Calculated properties

r2SCAN run on Sr2PdAuP2 [P-6m2] finished: heat of formation = -1.1 eV atom⁻¹
HSE06 run on CdBi2S4 [C2/m] finished: calculated VBM–CBM gap = 2.0 eV
r²SCAN+rVV10 run on Cr3MnSe8 [R-3m] finished: elastic shear modulus = 15.5 GPa, tensile modulus = 41.4 GPa, negative ratio of transverse to axial strain = 0.34, density = 5.56 g/cm³, hydrostatic bulk modulus = 40.6 GPa, universal anisotropy factor AU = 4.0
r2SCAN run on SnVSb [Fmmm] finished: resistivity–mean free path product along the worst axis = 41.6 ×10⁻¹⁶ Ω m²
r2SCAN run on TiCuSiP [P4/nmm] finished: elastic tensor component C11 = 289 GPa, elastic tensor component C12 = 99.5 GPa, elastic tensor component C13 = 85.0 GPa, elastic tensor component C33 = 204 GPa, elastic tensor component C44 = 87.7 GPa, elastic tensor component C66 = 119 GPa
r2SCAN run on Sc3Mn2PdGe3 [Amm2] finished: magnetization M = 0.0 μ_B/atom
r²SCAN shifted to the HSE06 gap run on RbTmMo2O8 [C2/c] (remark: 4f levels left out) finished: photon energy at which the direct absorption coefficient reaches 1 μm⁻¹ = 4.72 eV, calculated absorption onset energy minus bandgap = 0.16 eV, photon energy at which the direct absorption coefficient reaches 10 μm⁻¹ = 4.87 eV, coefficient of direct absorption for 589 nm light = 0.00 per μm, ideal solar cell efficiency for a 0.5 μm thick absorber with direct absorption only = 0.0 %
r2SCAN run on In2Ca [Imma] finished: interband ε2 at 3 eV = 14, interband ε2 at 5 eV = 4.1